Calculated properties

isolated system of one neutral tellurium atom and one neutral iodine atom, vs. E<sub>cm</sub>, classical scattering on the repulsive part of V(r), lowest state found by scalar-relativistic Hartree-Fock (remark: not checked against measurements) -> transport cross section at 100 eV 6.24 Å², transport cross section at 300 eV 3.90 Å², transport cross section at 1000 eV 2.19 Å², transport cross section at 3000 eV 1.15 Å²